Simulation summary

With r²SCAN, we obtain for Pt3PbSn5 [P4/nmm] a density of 11.03 g/cm^3, an energy relative to the most stable decomposition products of 25 meV atom⁻¹, a cohesive energy per atom of 4.42 eV atom⁻¹ and a DOS at the Fermi level of 0.33 per eV per atom.
With r²SCAN, we obtain for CaCu₃Zn₂V₂O₁₂ [#201] a density of 5.52 g/cm^3, an energy relative to the most stable decomposition products of 91 meV atom⁻¹ and a cohesive energy per atom of 4.77 eV atom⁻¹.
With r²SCAN, we obtain for Sc₅O₂N₃ [#166] a density of 4.42 g/cm^3, a cohesive energy per atom of 6.69 eV atom⁻¹ and a DOS at the Fermi level of 0.215 per eV per atom.
Calculations on Na₈GaAl₄HSi₆BO₂₆F [#1] with r²SCAN yield a density of 2.53 g/cm^3, an energy relative to the most stable decomposition products of 25 meV atom⁻¹ and a cohesive energy per atom of 5.55 eV atom⁻¹.
With GGA-PBEsol, we obtain for Ni₂Cu₇Be₈Pb [#129] a density of 7.28 g/cm^3, an energy relative to the most stable decomposition products of 35 meV atom⁻¹ and a DOS at the Fermi level of 0.34 per eV per atom.
Calculations on ThMgAl48Si10 [P4/m] with r²SCAN yield a density of 3.15 g/cm^3, a cohesive energy per atom of 3.66 eV atom⁻¹ and a DOS at the Fermi level of 0.391 per eV per atom.
With r2SCAN+rVV10, we obtain for GaRhSe₃ [#160] a density of 6.24 g/cm^3, an energy relative to the most stable decomposition products of 24 meV atom⁻¹ and a cohesive energy per atom of 3.98 eV atom⁻¹.
With r2SCAN+rVV10, we obtain for Cu₃Ag₁₇ [#1] a density of 10.40 g/cm^3, an energy relative to the most stable decomposition products of 55 meV atom⁻¹, a cohesive energy per atom of 3.26 eV atom⁻¹ and a DOS at the Fermi level of 0.25 per eV per atom.
Calculations on CoSn₂Ge [#64] with r²SCAN yield a density of 8.07 g/cm^3, an energy relative to the most stable decomposition products of 153 meV atom⁻¹, a cohesive energy per atom of 3.68 eV atom⁻¹ and a DOS at the Fermi level of 0.37 per eV per atom.
Calculations on CsAcSiO₄ [#62] with r²SCAN yield a density of 6.55 g/cm^3, an energy relative to the most stable decomposition products of 7 meV atom⁻¹ and a cohesive energy per atom of 6.00 eV atom⁻¹.
Calculations on K₂LiV₅O₁₄·5H₂O [#2] with r²SCAN yield a density of 2.77 g/cm^3, an energy relative to the most stable decomposition products of 6 meV atom⁻¹ and a cohesive energy per atom of 4.74 eV atom⁻¹.
With DFT-LDA, we obtain for Th3P4-type Th₃As₄ a density of 9.92 g/cm^3 and an energy relative to the most stable decomposition products of -102 meV atom⁻¹.
With r2SCAN+rVV10, we obtain for CsAg₂VSeS₃ [#33] a density of 4.43 g/cm^3 and a cohesive energy per atom of 3.79 eV atom⁻¹.
Calculations on La9C56 [C2/m] with GGA-PBEsol yield a density of 4.05 g/cm^3, an energy relative to the most stable decomposition products of 25 meV atom⁻¹ and a DOS at the Fermi level of 0.25 per eV per atom.
Calculations on CrSnAs2 [I212121] with HSE06+D3 yield a density of 5.61 g/cm^3 and an energy relative to the most stable decomposition products of 179 meV atom⁻¹.
With r2SCAN+rVV10, we obtain for Zr₆TaIn₃C₆Bi₂ [#156] a density of 8.25 g/cm^3, an energy relative to the most stable decomposition products of 42 meV atom⁻¹, a cohesive energy per atom of 6.47 eV atom⁻¹ and a DOS at the Fermi level of 0.20 per eV per atom.